First-principles data

| Crystal | Case | Functional | Remark | Stable charge with the Fermi level at the VBM of amorphous La2O3 [e] | Stable charge with the Fermi level at the CBM of amorphous La2O3 [e] |
|---|---|---|---|---|---|
| O vacancy with 2 neighboring O replaced by 2 N, near the a-La2O3/a-SiO2 interface | 1.8 angstroms inside the La2O3 (amorphous) from interface 1 | TASK | one site in one model; shallow levels aren't counted; involves a charge at which two N have bonded as N2 or its anion; the defect moves or rebonds away from this site; includes a wider rearrangement of the stack | 6 | -2 |